First-principles data

Formula  Symmetry  Case  Method  Remark  Result
4H-SiC  P63mc  interstitial H, 4H polytype, charge 0, spin 1/2, about C3v symmetry, nucleus: C with 4 Si at 1.88 to 1.89 Å, 2.31 Å from the atom with the most spin, mean of 3 alike  r2SCAN on HSE06 geometries  this charge is never the stable one; in a test radical the isotropic part was over 25% off the all-electron value  A_iso(¹³C) 20.2 MHz; axial component b of the carbon-13 hyperfine tensor (A∥ = a + 2b) 4.40 MHz
alpha-quartz SiO2  P3_221  Mg–As complex (Mg_Si–As_Si), charge 0, spin 1/2, about C1 symmetry, nucleus: O with 1 Si at 1.61 Å and 1 Mg at 1.87 Å, 2.57 Å from the atom with the most spin  HSE  HSE06, which gave the structure, may spread the hole too far  smallest-magnitude principal value of the ¹⁷O hyperfine tensor 19.7 MHz; principal component of A(¹⁷O) with the second-largest magnitude 20.7 MHz; principal component of A(¹⁷O) with the largest absolute value -162 MHz; A_iso^core(¹⁷O) 50.8 MHz